Calculated properties

BaCuGe2 (space group Cmcm) by r²SCAN => D(E) averaged from about 0.4 eV below to about 0.4 eV above E_F 0.423 states/eV per atom
CoGaMnMo (space group F-43m) by r²SCAN (remark: doubtful) => D(E) averaged from about 0.4 eV below to about 0.4 eV above E_F 0.853 states/eV per atom, electron spin polarization in an energy window around E_F -46.41 %, largest local magnetic moment (spin contribution) 2.829 μ_B